Computed values

| Crystal | System | Method | Remark | Result |
|---|---|---|---|---|
| amorphous La2O3 | Gd on La's site | HSE | this method failed its lab check; a learned potential made the glass | standard deviation of the (+1/0) charge transition level above the VBM across sites 0.27 eV |
| melt-quenched amorphous Zn–Sn–In–O (27.2 at.% Zn, 11.2 at.% Sn, 4.8 at.% In and 56.8 at.% O) | - | r2SCAN+rVV10 | a learned potential made the glass | density d 6.10 g/cc |
| melt-quenched amorphous In–Ge–O (33.9 at.% In, 5.1 at.% Ge and 61 at.% O) | - | r2SCAN+rVV10 | a learned potential made the glass; this method failed its lab check; its conductivities tend to be low | 100 K thermal conductivity by the Allen-Feldman (AF) method 0.441 W/m-K; 150 K thermal conductivity by the Allen-Feldman (AF) method 0.572 W/m-K; 200 K thermal conductivity by the Allen-Feldman (AF) method 0.660 W/m-K; 250 K thermal conductivity by the Allen-Feldman (AF) method 0.718 W/m-K; 400 K thermal conductivity by the Allen-Feldman (AF) method 0.806 W/m-K; 500 K thermal conductivity by the Allen-Feldman (AF) method 0.832 W/m-K |
| melt-quenched amorphous Zr–Si–Ta–O (18.1 at.% Zr, 11.8 at.% Si, 3 at.% Ta and 67.2 at.% O) | - | r2SCAN+rVV10 | a learned potential made the glass; this method failed its lab check; its conductivities tend to be low | 600 K thermal conductivity by the Allen-Feldman (AF) method 0.936 W/m-K |
| a-CoScB (atomic ratio Co:Sc:B = 81:12:7) | - | r²SCAN | a learned potential made the glass | density d 7.59 g/cc |
| melt-quenched amorphous Si–Y–O–N (31.6 at.% Si, 6.9 at.% Y, 36.8 at.% O and 24.6 at.% N) | - | r²SCAN | a learned potential made the glass | E_form -2.210 eV per atom |
| melt-quenched amorphous Ta–Pb–O (25.2 at.% Ta, 5.9 at.% Pb and 68.9 at.% O) | - | r²SCAN | a learned potential made the glass | DC dielectric constant 20.667 |
| melt-quenched amorphous Si–Al–O (31.6 at.% Si, 2 at.% Al and 66.3 at.% O) | - | HSE | a learned potential made the glass | computed E_g including tail states 6.253 eV |
| melt-quenched amorphous Hf–Si–O (31.7 at.% Hf, 1.7 at.% Si and 66.7 at.% O) | - | r2SCAN+rVV10 | a learned potential made the glass | density d 9.01 g/cc |
| melt-quenched amorphous Hf–Ba–Ti–O (18.8 at.% Hf, 10.3 at.% Ba, 7.7 at.% Ti and 63.2 at.% O) | - | r2SCAN+rVV10 | a learned potential made the glass | ε_∞ 3.96; relative permittivity ε_r (static) 18.2 |
| amorphous N55Si45 at 2.805 g/cm³ | - | r2SCAN+rVV10 | a learned potential made the glass; this method failed its lab check; its conductivities tend to be low | k_AF (T = 300 K) 1.41 W/m-K; thermal diffusivity (300 K) 0.711 mm²/s |
| melt-quenched amorphous Zr–Y–O (24.3 at.% Zr, 10.9 at.% Y and 64.9 at.% O) | - | r2SCAN+rVV10 | a learned potential made the glass | ε_∞ 4.44; relative permittivity ε_r (static) 23.5 |